Calculated properties

| Formula | Symmetry | System | Method | Result |
|---|---|---|---|---|
| A15 Ti3Hg | Pm-3n | - | r2SCAN | maximum local moment m_max 0.38 Bohr magnetons; spontaneous magnetization 0.00 T; magnitude of the spin polarization at the Fermi level 0.00 %; min(E_non-FM) − EFM -5 meV per magnetic atom |
| Mg30NbVO32 | P4/mmm | - | r2SCAN+DMFT at 600 K | percentage of magnetic-ion-derived states at the poorer edge of the DMFT gap Eg, reported as 0 if Eg is zero or set by a wide band 76 % |
| MgCr3VS8 | R3m | - | HSE06 | net magnetic moment μ 0.7 μB/atom |
| B2 NiMn | - | - | r2SCAN | bulk modulus K 151 GPa |
| GaZnAsS | R3m | - | r2SCAN | formation enthalpy -0.7 eV atom⁻¹ |
| BiRaO2Cl | Cmcm | (010) facet | r2SCAN+rVV10 | ionization energy 6.0 eV |
| CuYBaS3 | Cmcm | - | r2SCAN | bulk modulus K 58 GPa |
| Mn2NiTl2O6 | R-3 | - | HSE06 | formation enthalpy -1.4 eV atom⁻¹ |
| Mn3Se4O12 | P2_1/c | - | r2SCAN+U+rVV10 | bulk modulus K 43 GPa |
| Ir2ScO6 | P-31m | - | r2SCAN | G-modulus 51 GPa; Young modulus 141 GPa |
| HgLiPS4 | I-4 | - | r2SCAN | cell volume per atom 24 Å^3/atom |
| rocksalt CeN | - | - | LDA | G-modulus 80 GPa; Young modulus 209 GPa |
| Y2GaSn | P21/m | - | r2SCAN | G-modulus 49 GPa; Young modulus 120 GPa |
| K3Cu3P2 | R-3m | - | r2SCAN | density ρ 3.31 g/cm^3; decomposition energy ΔEd (compound minus competing phases) -39 meV per atom |
| Sr3Si2As4 | C2/c | - | r2SCAN | density ρ 4.21 g/cm^3; decomposition energy ΔEd (compound minus competing phases) -55 meV per atom; cohesive energy per atom 3.92 eV atom⁻¹ |
| Mg2K3Cl7 | I4/mmm | - | r2SCAN | formation enthalpy -2.2 eV atom⁻¹ |